double perovskite NaLa2TaO6, (010) biaxial strain, ε = -0.8% by r2SCAN (remark: without LO-TO splitting) => highest zone-center phonon 740 cm-1
K3ScCl6 (space group R-3), +2.4% uniaxial strain along [0001] by HSE06 (remark: without LO-TO splitting) => highest zone-center phonon 280 cm-1
Nb2N (space group R-3m, #166) by r2SCAN (remark: without LO-TO splitting) => highest zone-center phonon 533 cm-1
Sc4GaN5 (space group Immm, #71) by PET-OMAD-S (machine-learned potential) (remark: without LO-TO splitting) => highest zone-center phonon 665 cm-1
BaGa2Te4 (space group P4/nbm, #125) by PET-OMAD-S (machine-learned potential) (remark: without LO-TO splitting) => highest zone-center phonon 223 cm-1
HfNbSi2CGe3 (space group Cm, #8) by r2SCAN (remark: without LO-TO splitting) => highest zone-center phonon 635 cm-1
KAgPo (space group P4/nmm) by r2SCAN (remark: without LO-TO splitting) => highest zone-center phonon 119 cm-1
YZrIr2Al (space group I-4m2, #119), +2.4% [001] uniaxial strain, lateral dimensions fixed by PBEsol (remark: without LO-TO splitting) => highest zone-center phonon 335 cm-1